Compound & Symmetry & System & Method & Computed first bright exciton energy (based on the G0W0 gap) [eV] \\
\hline
monoclinic N$_{2}$O$_{5}$ & No. 15 & gap: G0W0 & the Bethe-Salpeter equation (on r2SCAN's bands, from G0W0's gap) & 5.68 \\
monoclinic BPO$_{4}$ & No. 7 & gap: G0W0 & the Bethe-Salpeter equation (on r2SCAN's bands, from G0W0's gap) & 10.48 \\
Zn(BrO3)2 & P3 & gap: G0W0 & the Bethe-Salpeter equation (on r2SCAN's bands, from G0W0's gap) & 5.33 \\
farringtonite Mg$_{3}$(PO$_{4}$)$_{2}$ & No. 14 & gap: G0W0 & the Bethe-Salpeter equation (on r2SCAN's bands, from G0W0's gap) & 8.38 \\
delta-AlO(OH) & No. 31 & gap: G0W0 & the Bethe-Salpeter equation (on r2SCAN's bands, from G0W0's gap) & 8.94 \\
monoclinic K$_{2}$Ge$_{2}$O$_{5}$ & No. 9 & gap: G0W0 & the Bethe-Salpeter equation (on r2SCAN's bands, from G0W0's gap) & 5.04 \\
Rb2Ge2O5 & R32 & gap: G0W0 & the Bethe-Salpeter equation (on r2SCAN's bands, from G0W0's gap) & 5.27 \\
kieserite (MgSO$_{4}$·H$_{2}$O) & - & gap: G0W0 & the Bethe-Salpeter equation (on r2SCAN's bands, from G0W0's gap) & 9.14 \\
rhombohedral InAsF$_{6}$ & No. 148 & gap: G0W0 & the Bethe-Salpeter equation (on r2SCAN's bands, from G0W0's gap) & 6.17 \\
orthorhombic Si(OH)F$_{3}$ & No. 20 & gap: G0W0 & the Bethe-Salpeter equation (on r2SCAN's bands, from G0W0's gap) & 10.31 \\
cubic KYO$_{2}$ & No. 227 & gap: G0W0 & the Bethe-Salpeter equation (on r2SCAN's bands, from G0W0's gap) & 5.55 \\
Li4TiO4 & Cmcm & gap: G0W0 & the Bethe-Salpeter equation (on r2SCAN's bands, from G0W0's gap) & 5.90 \\
K2Ti3O7 & P21/m & gap: G0W0 & the Bethe-Salpeter equation (on r2SCAN's bands, from G0W0's gap) & 4.39 \\
monoclinic Na$_{2}$WO$_{4}$ & No. 15 & gap: G0W0 & the Bethe-Salpeter equation (on r2SCAN's bands, from G0W0's gap) & 4.79 \\
orthorhombic CsP$_{4}$N$_{7}$ & No. 62 & - & the Bethe-Salpeter equation (on r2SCAN's bands, from G0W0's gap) & 5.71 \\
vacancy-ordered double perovskite Cs$_{2}$TiBr$_{6}$ & - & gap: G0W0 & the Bethe-Salpeter equation (on r2SCAN's bands, from G0W0's gap) & 2.70 \\
Be(OH)F & Pmn21 & gap: G0W0 & the Bethe-Salpeter equation (on r2SCAN's bands, from G0W0's gap) & 8.97 \\
columbite-type MgNb$_{2}$O$_{6}$ & - & gap: G0W0 & the Bethe-Salpeter equation (on r2SCAN's bands, from G0W0's gap) & 4.70 \\
monoclinic Cs$_{2}$S$_{3}$O$_{6}$ & No. 15 & gap: G0W0 & the Bethe-Salpeter equation (on r2SCAN's bands, from G0W0's gap) & 6.10 \\
orthorhombic Na$_{2}$W$_{2}$O$_{7}$ & No. 64 & gap: G0W0 & the Bethe-Salpeter equation (on r2SCAN's bands, from G0W0's gap) & 4.64 \\